With scalar-relativistic CCSD(T), we obtain for an isolated pair of neutral Cl and Zn atoms (lowest electronic state found, relative to the separate atoms) (remark: not checked against measurements) an E_int at R = 1.8 Å of -0.838 eV and an E_int at R = 2 Å of -1.889 eV.
With HSE06 ΔSCF on r²SCAN+rVV10 geometries, we obtain for a C atom (in C2H5; bonded to 2 H and C, and to Si of the surface) of reacted C2H4 (turned into C2H5 (with H from the slab, on Si)) on H–Si(110) (one Si–H bond per top-layer atom) (coverage = 0.80/nm2) (remark: not checked against measurements; other products may be lower) a C 1s core-level shift with respect to C bound to 2 H and another C in gaseous C2H4 of -2.26 eV.